Compound	Space group	System	Theory	Remark	Result
ordered Hf₀.₅Zr₀.₅O₂	Pc	Ti-on-Hf substitution, polar orthorhombic phase, Hf and Zr in alternate (001) planes, charge +1, spin 1/2, about C1 symmetry, nucleus: Ti with 7 O at 1.89 to 2.30 Å, part of the defect, 2.14 Å from the atom with the most spin	r²SCAN on HSE06 geometries	transition-metal guests' couplings missed their lab check; a lower, rearranged state exists; the orbital term is left out, and may be large; in a test radical the isotropic part was over 25% off the all-electron value	titanium-47 axial hyperfine parameter b, defined by A∥ = a + 2b -0.20 MHz
OH-terminated amorphous SiO₂ (4.1 OH nm⁻²)	-	reaction O-H* + Hf(NMe2)4 → O-Hf(NMe2)3* + HNMe2 (Hf(NMe2)4 = tetrakis(dimethylamido)hafnium) at a full inhibitor layer of 1,3-diisopropylimidazol-2-ylidene (bound by IiPr + H* → C9H17N2*; 0.7 per nm²), 1.45 nm² supercell, gas pressure 10 Pa	transition-state theory on ωB97M-V//r²SCAN+rVV10	not checked against measurements; one patch of a glass that a learned potential made; the slab has a lower form; with estimated vibrations	Ea for desorption of the gaseous product (Arrhenius, 250 °C) 0.55 eV; lg(k_des/s⁻¹) for gaseous product desorption, T = 250 °C 11.5
h-BN	P63/mmc	Cl on N's site	HSE06 hybrid DFT	a charge may not be stable; the host's gap may be too narrow	charge-state transition level (+2/+1) referenced to the VBM 2.12 eV; charge-state transition level (+2/+1) under the CBM 3.40 eV; charge-state transition level (+1/0) referenced to the VBM 2.19 eV; charge-state transition level (+1/0) under the CBM 3.32 eV
adsorbate-free Si(100) with p(2×2) dimer buckling	-	SiHCl3 adsorbed, 1.18 nm² surface unit cell	transition-state theory on HSE06-D3(BJ)//r²SCAN+rVV10	not checked against measurements	molecular desorption activation energy from the local Arrhenius slope at 250 °C 0.50 eV; 150 °C rate constant for desorption as the intact molecule, as log10(k/s⁻¹) 9.8; 250 °C rate constant for desorption as the intact molecule, as log10(k/s⁻¹) 11.0; 350 °C rate constant for desorption as the intact molecule, as log10(k/s⁻¹) 11.7; 450 °C rate constant for desorption as the intact molecule, as log10(k/s⁻¹) 12.3
Mo(110), with half a layer of O in threefold hollows (2×1)	-	O atom (bonded to 2 H, and to Mo of the surface) of intact adsorbed H2O, coverage 0.89 per nm²	PBEsol ΔSCF on r²SCAN+rVV10 geometries	not checked against measurements	ΔBE(O 1s) vs. O bonded to 2 H in gas-phase H₂O, after adding the work function Φ of the adsorbate-free surface -0.94 eV
bare α-Al2O3(0001)	-	band of the Si-O stretch of O bonded to three Al and Si (mixed with the skeletal bend at Al bonded to six O; symmetric Al-O stretch of O bonded to three Al and Si; one mode per cell) at the reacting site after the step SiMe3(NMe2) → SiMe3* + NMe2*, 1.4 nm² cell	r²SCAN+rVV10	such values missed their lab check in r2SCAN+rVV10; the product may have lower forms; less sure, as it couples to atoms that were held	ω_harm 712 1/cm; ω_harm (D in place of H) 706 1/cm
fluorinated β-Ga2O3(010), with 11.6 F per nm²	-	ligand transfer F* + AlCl(CH3)2 → CH3* + AlFCl(CH3), which hands CH3 to a top Ga atom (originally bonded to 3 F and 2 O), 1.37 nm² cell	r²SCAN+rVV10	the saddle covers only a later part of the step; the saddle may be that of another motion; the surface is metastable, as it has a lower form	Bader charge of the reacting F atom at the transition state -0.75 e; Bader charge of the reacting Al atom at the transition state 2.50 e; Bader charge of the reacting C atom at the transition state -0.36 e
ordered PbZr₀.₅Ti₀.₅O₃	R3m	Bi-on-Pb substitution, site 3a, first shell 9 × O at 2.77 Å on average, μi = μi(elemental)	r²SCAN with HSE06 band edges	a lower state may be missing; not checked against measurements	formation energy for EF in the middle of the band gap 0.39 eV; thermodynamically stable charge state at EF = E_VBM + Eg/2 1 e
perovskite-type BaZrO₃	-	(001) film, 0% epitaxial strain, I4/mcm structure, pseudocubic cell with a ≤ b	PBEsol on r²SCAN+rVV10 geometries	not checked against measurements; its symmetry isn't settled	mean Z*aa(Ba) 2.74 e; mean barium dynamical effective charge along the b axis 2.74 e; mean barium Born dynamical charge along c 2.76 e; mean Z*aa(Zr) 6.10 e; mean zirconium dynamical effective charge along the b axis 6.10 e; mean zirconium Born dynamical charge along c 6.11 e
free-standing (112) slab of tetragonal (P42/nmc) ZrO₂ with 8 cation layers	-	1 oxygen per 37 Å² of each face exchanged for 2 chlorine apiece, indices for lattice parameters 3.6, 3.6 and 5.2 Å	r²SCAN+rVV10	not checked against measurements; it may have no barrier to the lower form; only metastable; the k-mesh can miss a band edge	IP (average of both sides) 8.30 eV; mean of the top- and bottom-surface EAs 4.41 eV; calculated energy band gap (counting any surface states) 3.89 eV
AlN(10-10), with one NH2 on each top Al and one H on each top N	-	Al atom (in CH5AlN; bonded to N and C, and to 2 N of the surface) of the adsorbed product of the step N-AlMe2* + NH3 → N-AlMe(NH2)* + CH4 (earlier: AlMe3 monomer binds at N-H and loses Me as CH4), coverage 1.08 per nm²	r²SCAN+rVV10	the product may have lower forms	d_Al-N 1.84 Å; d_Al-C 1.99 Å; d_min(Al_ads–N_surf) 1.93 Å; distance from Al to the farthest surface N atom bonded to it 1.94 Å; height h above the top non-H atom of the adsorbate-free slab 0.1 Å
elementary step WO₂Cl* + * → WOCl* + O* on tetragonal WSi₂(112) with Si termination	-	-	rev-vdW-DF2	this method missed its lab check; the saddle has no imaginary mode on a rigid slab	activation barrier relative to the adsorbed reactant 1.12 eV
bare NiSi(010), in the setting Pnma, whose b is the shortest axis	-	Ge atom (in Cl2Ge; bonded to 2 Cl, and to Ni of the surface) of reacted GeCl4 (split into Cl3Ge (on Ni and Si) and Cl (on Si)), coverage 0.89 per nm²	r²SCAN ΔSCF on r²SCAN+rVV10 geometries	its lab check passed, but had no case like this; the thin slab distorts; the surface is metastable, as it has a lower form; a 3p hole stands in for the 3d one; other products may be lower	Ge 3d5/2 core-level binding energy relative to EF (calibrated against one experimental peak) 30.43 eV
the gas-phase dissociative electron attachment e⁻ + Al(vinyl)3 → Al(vinyl)2 + C2H3⁻	-	-	CCSD(T)//ωB97X-D3(BJ)	not checked against measurements	thermodynamic threshold (T = 0 K) 3.30 eV
amorphous In-Ga-Zn oxide (In:Ga:Zn = 1:2:1)	-	O atom (bonded to 2 Ga and 1 Zn at 1.82 to 2.01 Å), defect-free, quenched sample 1	HSE06 on r²SCAN geometries	such values missed their lab check; a learned potential made the glass	oxygen-17 quadrupolar coupling C_Q 5.06 MHz
amorphous In-Zn oxide (In:Zn = 2:1)	-	In atom (with a share of the trapped electrons; neighbours O at 2.14, 2.16, 2.20 and 2.42 Å; nearest metal In at 2.80 Å; 2.84 Å from the defect) at interstitial H (charge -1; as a hydroxyl; nearest metals In at 2.5 Å, In at 2.8 Å, In at 2.8 Å, In at 3.1 Å and In at 3.4 Å)	r2SCAN meta-GGA	a learned potential made the glass; metals trap two of the electrons, and in HSE06 such forms are almost never as stable as charge +1; includes a lasting rearrangement of the glass	defect-induced increase in the s-electron population of the atom's sphere 0.11